Formula	Symmetry	Case	Theory	Remark	Result
BaNi₃	P6₃/mmc	-	DFT (PBEsol)	-	mean density of states in a window of roughly ±0.2 eV centred on E_F 0.927 states/eV per atom; VRH shear modulus G 33.97 GPa; Young's modulus E in the Hill approximation 89.46 GPa; elastic constant C11 207.4 GPa; elastic constant C12 66.51 GPa; elastic constant C13 21.36 GPa
Sr₃NiAg	C2/m	(0 1 0) surface plane, 8.2 Å film	HSE06 hybrid DFT	doubtful: the cells may differ in a second way, such as a distortion that only some of them made, so their differences needn't come from the stated change	mean density of states in a window of roughly ±0.2 eV centred on E_F 0.575 states/eV per atom
ZrRhZnIn	F4̄3m	(1 1 0) surface plane, 9.1 Å film	r2SCAN meta-GGA	-	mean density of states in a window of roughly ±0.2 eV centred on E_F 0.668 states/eV per atom
Sc₂ZnGa	-	slab model of the (110) surface, about 9 Å thick, with Al for the outermost Ga	WC	-	mean density of states in a window of roughly ±0.2 eV centred on E_F 0.983 states/eV per atom
CaLaNi₄Ge₂	P6̄m2	(112̄0) surface plane, 10.2 Å film	DFT (PBEsol)	-	mean density of states in a window of roughly ±0.2 eV centred on E_F 0.717 states/eV per atom
TiRuSi	Pnma	(0 1 0) surface plane, 3.9 Å film	mTASK	-	mean density of states in a window of roughly ±0.2 eV centred on E_F 0.575 states/eV per atom
ZrAgAl	Cmcm	-	WC	-	mean density of states in a window of roughly ±0.2 eV centred on E_F 0.467 states/eV per atom
LaNi₄Zn₂	I4/mmm	(1 0 1) surface plane, 11.7 Å film	HSE03	-	mean density of states in a window of roughly ±0.2 eV centred on E_F 0.383 states/eV per atom
ZrNbSi	Pnma	(0 1 0) surface plane, 3.6 Å film	MS-PBEl	-	mean density of states in a window of roughly ±0.2 eV centred on E_F 0.756 states/eV per atom
Sc₃RhAl₃Si₂	P6̄2m	(101̄0) surface plane, 17.1 Å film	vdW-DF3-opt2	-	mean density of states in a window of roughly ±0.2 eV centred on E_F 0.388 states/eV per atom
La₂PtPd₂	Immm	(0 0 1) surface plane, 12.1 Å film	r²SCAN+rVV10	-	mean density of states in a window of roughly ±0.2 eV centred on E_F 0.674 states/eV per atom
HfTiV₂N₄	R3m	(112̄0) surface plane, 7.5 Å film	DFT (PBEsol)	-	mean density of states in a window of roughly ±0.2 eV centred on E_F 0.529 states/eV per atom
Ca₂PdAu	-	slab model of the (110) surface, about 10 Å thick, with Sc for the outermost Ca	optB88-vdW	-	mean density of states in a window of roughly ±0.2 eV centred on E_F 0.850 states/eV per atom
Hf₂CSe MAX phase	-	-	HSE06 hybrid DFT	-	mean density of states in a window of roughly ±0.2 eV centred on E_F 0.158 states/eV per atom
LaIrGeN	P4/nmm	(1 0 0) surface plane, 10.1 Å film	r2SCAN meta-GGA	-	mean density of states in a window of roughly ±0.2 eV centred on E_F 0.335 states/eV per atom
BaMgAu	P4/nmm	(101) surface, 7.9 Å film	r2SCAN meta-GGA	-	mean density of states in a window of roughly ±0.2 eV centred on E_F 0.685 states/eV per atom
W₆Mo	C2/m	(1 1 0) surface plane, 8.7 Å film	r2SCAN meta-GGA	-	mean density of states in a window of roughly ±0.2 eV centred on E_F 0.719 states/eV per atom
Pd₄Ag₃Ga	I4/mmm	(1 0 0) surface plane, 4.2 Å film	r2SCAN meta-GGA	-	mean density of states in a window of roughly ±0.2 eV centred on E_F 0.177 states/eV per atom
La2NiGa6	Fm-3m	(111) surface, 10.2 Å film	HSE06 hybrid DFT	-	mean density of states in a window of roughly ±0.2 eV centred on E_F 0.432 states/eV per atom
Sc₅Ag₄Zn	P4/mmm	(1 0 1) surface plane, 9.9 Å film	DFT (PBEsol)	-	mean density of states in a window of roughly ±0.2 eV centred on E_F 1.201 states/eV per atom
FeCo₅Ga₆	Immm	(0 0 1) surface plane, 6.0 Å film	DFT (PBEsol)	-	mean density of states in a window of roughly ±0.2 eV centred on E_F 0.998 states/eV per atom; largest atomic spin magnetic moment 2.144 μB
MgY₂Ga₂	P4/mbm	(1 0 0) surface plane, 14.6 Å film	vdW-DF3-opt2	-	mean density of states in a window of roughly ±0.2 eV centred on E_F 0.849 states/eV per atom
PdNiCu₄	P4/mmm	-	DFT (PBEsol)	-	mean density of states in a window of roughly ±0.2 eV centred on E_F 0.482 states/eV per atom; VRH shear modulus G 53.68 GPa; Young's modulus E in the Hill approximation 146.7 GPa; elastic constant C11 255.2 GPa; elastic constant C12 124.3 GPa; elastic constant C13 176.2 GPa
IrAlO4	Cmmm	(100) surface, 6.2 Å film	r2SCAN meta-GGA	-	mean density of states in a window of roughly ±0.2 eV centred on E_F 0.429 states/eV per atom
TaZn₃	P6₃/mmc	(0001) surface plane, 11.1 Å film	DFT-LDA	-	mean density of states in a window of roughly ±0.2 eV centred on E_F 0.642 states/eV per atom
AgMnSe₂	R3m	(112̄0) surface plane, 5.5 Å film	DFT-LDA	not the ground state	mean density of states in a window of roughly ±0.2 eV centred on E_F 0.545 states/eV per atom; degree of spin polarisation around E_F 4.05 %; largest atomic spin magnetic moment 3.759 μB
ScZrTiAl	P4/nmm	(1 0 0) surface plane, 4.2 Å film	HSE06 hybrid DFT	-	mean density of states in a window of roughly ±0.2 eV centred on E_F 0.911 states/eV per atom
NbCu₂Zn₃	P4/mmm	(1 1 0) surface plane, 4.0 Å film	r²SCAN+SOC	-	mean density of states in a window of roughly ±0.2 eV centred on E_F 0.547 states/eV per atom
NpPd₂Si₂	I4/mmm	(1 0 0) surface plane, 4.0 Å film	PBEsol+SOC	not the ground state	mean density of states in a window of roughly ±0.2 eV centred on E_F 1.489 states/eV per atom
Ba₅Mg₄Ga	P4/mmm	(1 1 0) surface plane, 8.8 Å film	DFT-LDA	-	mean density of states in a window of roughly ±0.2 eV centred on E_F 1.096 states/eV per atom
TaRh2Zn	I4/mmm	(100) surface, 8.1 Å film	WC	-	mean density of states in a window of roughly ±0.2 eV centred on E_F 0.780 states/eV per atom
Y₅AuTe₄	-	slab model of the (001) surface, about 9 Å thick (on the ordered crystal's own axes), with Gd for the outermost Y	HSE06 hybrid DFT	-	mean density of states in a window of roughly ±0.2 eV centred on E_F 0.335 states/eV per atom; degree of spin polarisation around E_F -14.33 %; largest atomic spin magnetic moment 7.240 μB